At the r2SCAN+D3(BJ) level, SOI2 (P21/m) shows a calculated band gap of 1.43 eV. At the PBEsol+SOC level, Ba2MnP2O8 (C2/m) shows a net moment of 0.38 μB/atom. According to PBEsol, ordered RhPSe0.75S0.25 (R3) has an energy of formation of -0.74 eV/atom. According to PBEsol, Ag12Al5Ga (P-62m) has a volume of 16.1 Å³/atom. According to PBEsol, V5CrFe4 (P4/mmm) has an energy of formation of -0.17 eV/atom. At the rev-vdW-DF2 level, ZnAs2F12 (P-1) (at 4.5 GPa) shows a mean electron mass of 0.73 m_e. According to MACE-MPA-0 (machine-learned potential), K4CuCl5 (R3m) has an energy of formation of -1.59 eV/atom. According to PBEsol, In5NAs3Sb (R3m) has a density of states within about 0.2 eV of the Fermi level of 0.101 states/eV per atom. According to HSE12s, RhLi7 (Fm-3m) (+2.25% shear strain between [001] and [110]) has a density of states within about 0.2 eV of the Fermi level of 0.344 states/eV per atom. At the N12-SX level, Ti2W2Co2NiPt (Cmmm) shows a density of states within about 0.2 eV of the Fermi level of 0.573 states/eV per atom. At the PBEsol level, Fe7InN2 (P4/mmm) shows a lattice constant a of 3.790 Å, a lattice constant c of 7.401 Å, a density of 8.337 g/cm³ and a mean distance to the nearest neighbour of 2.018 Å. According to HSE06, Fe6PtPdNi2 (P4mm) has a density of states within about 0.2 eV of the Fermi level of 0.401 states/eV per atom, a spin polarisation near the Fermi level of -47.95 % and a largest spin moment on one atom of 3.366 μB. At the HSE06 level, ordered PbCd0.5Zn0.5Se2 (Pm) (at 1 GPa) shows a calculated band gap of 1.73 eV. At the PET-MAD-S 1.6 (machine-learned potential) level, Y4Sn5Ge (C2/m) shows a bulk modulus of 62 GPa. According to r2SCAN, AuInS2 (P42/m) (+0.5% biaxial strain in the (001) plane) (remark: doubtful: it relaxed to a cell whose proportions differ from the given one's by over 8%) has a hole mass (harmonic mean over directions) of 1.195 m_e, an energy relative to the unstrained cell of 0.011 meV/atom and a mean in-plane stress, positive in tension of 0.059 GPa. According to RPA@r2SCAN, CuPtO3 (R-3) has an energy of formation of -0.50 eV/atom. At the SCAN level, PbGe3Se2Te2 (Fmm2) (on the lattice of Sn3PbSe2Te2) shows a calculated smallest direct gap of 0.814 eV. At the PBEsol level, LiPd2 (Fd-3m) shows a Poisson's ratio (Hill average) of 0.288, a longitudinal speed of sound in a polycrystal of 4.885 km/s, a transverse speed of sound in a polycrystal of 2.666 km/s and an elastic Debye temperature of 350.1 K. At the MACE-MPA-0 (machine-learned potential) level, MnFeCo16 (C2/m) shows a bulk modulus of 169 GPa. At the r2SCAN level, CuIn5 (P4/mmm) (remark: doubtful) shows a density of states within about 0.2 eV of the Fermi level of 0.436 states/eV per atom. According to MACE-MPA-0 (machine-learned potential), Nb8Si (I4/mmm) has an energy of formation of -0.13 eV/atom. According to RPA@r2SCAN, MgTiCu4 (F-43m) has an energy of formation of -0.05 eV/atom. According to r2SCAN, Ag7Au2Sn3 (P3m1) has a density of states within about 0.4 eV of the Fermi level of 0.295 states/eV per atom. According to PBEsol, Ga4AsBi3 (R3m) has an energy of formation of 0.01 eV/atom. At the EAM (force field) level, Ag5Al4 (P-1) (-1.5% uniaxial strain along [001]) shows an energy relative to the unstrained cell of 1.183 meV/atom and a uniaxial stress, positive in tension of -1.528 GPa. According to r2SCAN, Ca2HFBr2 (P-4m2) has an energy of formation of -2.47 eV/atom. According to HSE06, GaFeTa2O8 (Cm) has a mean distance from the Fe site to its 6 nearest neighbours of 2.028 Å. According to PBEsol, TaCr3Al2C2 (P3m1) has a lowest optical phonon at the zone centre (negative if imaginary) of 87.64 cm⁻¹. According to HSE06, Zr6Co4AgAu (I4/mmm) (+1% uniaxial strain along [001]) has a density of states within about 0.4 eV of the Fermi level of 0.848 states/eV per atom. At the r2SCAN level, ScPdCu3Ni (R3m) (+1.5% biaxial strain in the (0001) plane) shows a lattice constant a of 4.885 Å, a lattice constant c of 11.72 Å, a density of 8.241 g/cm³, a mean distance to the nearest neighbour of 2.544 Å, a shortest distance from Sc to its first shell of neighbours of 2.807 Å and a longest distance from Sc to its first shell of neighbours of 2.983 Å. According to PBEsol, SrMnP (P4/nmm) (at 4.5 GPa) has a net moment of 0.52 μB/atom. At the PBEsol+SOC level, Hf5Cd4Al (P4/mmm) shows a density of states within about 0.2 eV of the Fermi level of 0.886 states/eV per atom.